Simulation summary

* L10 TiRh: r2SCAN meta-GGA cohesion energy 5.85 eV per atom
* full-Heusler Pd2MnSn: r2SCAN meta-GGA cohesion energy 4.20 eV per atom
* K2PdSe10 (Pbam): r2SCAN+rVV10 cohesion energy 3.01 eV per atom
* stibnite antimony trisulfide (Pnma, #62): r2SCAN+rVV10 cohesion energy 3.28 eV per atom [experiment: cohesive energy 3.12 eV per atom (heats of formation)]
* fluorite-type SrCl2 (Fm-3m): r2SCAN meta-GGA cohesion energy 4.32 eV per atom [experiment: cohesive energy 295.9 kcal/mol]
* orthorhombic silicon diselenide (Ibam, #72): r2SCAN meta-GGA cohesion energy 3.76 eV per atom [experiment: SiSe2 (phase not stated): cohesive energy 3.61 eV per atom (heats of formation)]
* 2-manganese tetraphosphide: r2SCAN meta-GGA cohesion energy 3.70 eV per atom
* Tl2BiP2S7 (C2/c, #15): r2SCAN meta-GGA cohesion energy 3.30 eV per atom
* rutile cobalt(II) fluoride, on the r2SCAN+U structure: RPA cohesion energy 4.10 eV per atom [experiment: cohesive energy 4.37 eV per atom (heats of formation)]
* AlOCl (aluminum oxychloride) (Pmmn, #59), on the r2SCAN+rVV10 structure: diffusion Monte Carlo cohesion energy 5.21 eV per atom
* PbCl2-type stannous chloride: r2SCAN meta-GGA cohesion energy 3.07 eV per atom [experiment: cohesive energy 870.6 kJ/mol (enthalpy of atomisation at 298.15 K)]
* LaV2Al20 (Fd-3m, #227): r2SCAN+rVV10 cohesion energy 4.09 eV per atom
* LiNO3 (lithium nitrate) (R-3c, #167), on the r2SCAN structure: AFQMC cohesion energy 3.92 eV per atom
* RbSc(SeO3)2 (P6_3mc, #186): r2SCAN meta-GGA cohesion energy 4.58 eV per atom
* Ba6Al4(B6O13)(B6O14)(BO3)2 (P-1, #2): r2SCAN+rVV10 cohesion energy 6.69 eV per atom
* CdCl2-type nickel chloride (R-3m, #166): r2SCAN+rVV10 cohesion energy 3.64 eV per atom [experiment: cohesive energy 3.37 eV per atom (heats of formation)]
* Be3Mn4Si3O12S (P-43n, #218): r2SCAN meta-GGA cohesion energy 5.86 eV per atom
* tetragonal perovskite barium titanate: r2SCAN meta-GGA cohesion energy 6.44 eV per atom
* In6S7 (hexaindium heptasulfide) (P2_1/m, #11): r2SCAN meta-GGA cohesion energy 3.40 eV per atom
* spinel sodium tungstate, on the r2SCAN structure: RPA cohesion energy 5.18 eV per atom
* Ba2EuSbO6 (Fm-3m, #225): r2SCAN+rVV10 cohesion energy 5.50 eV per atom
* AlB2-type TaB2 (P6/mmm), on the r2SCAN structure: RPA cohesion energy 7.08 eV per atom [experiment: cohesive energy 502.9 kcal/mol (derived from the formation enthalpy)]
* tetragonal potassium superoxide: r2SCAN+rVV10 cohesion energy 3.20 eV per atom
* monoclinic lithium metaborate, on the r2SCAN structure: RPA cohesion energy 5.57 eV per atom
* Mn3Al2Si3O12 garnet: r2SCAN+rVV10 cohesion energy 6.18 eV per atom
* cubic Laves phase LuFe2: r2SCAN meta-GGA cohesion energy 4.61 eV per atom
* half-Heusler zirconium nickel tin (F-43m, #216): r2SCAN meta-GGA cohesion energy 5.29 eV per atom
* andradite garnet Ca3Fe2Si3O12: r2SCAN meta-GGA cohesion energy 6.05 eV per atom
* Ti3AlC2 (titanium aluminum carbide 312) (P6_3/mmc, #194): r2SCAN+rVV10 cohesion energy 6.55 eV per atom
* Ca5(PO4)3F (P63/m): r2SCAN+rVV10 cohesion energy 6.01 eV per atom
* CrCl2 (chromium(II) chloride) (Pnnm, #58): r2SCAN+rVV10 cohesion energy 3.57 eV per atom [experiment: cohesive energy 3.58 eV per atom (heats of formation)]
* Ba2V2Te2O11 (P2_1/m, #11): r2SCAN meta-GGA cohesion energy 5.23 eV per atom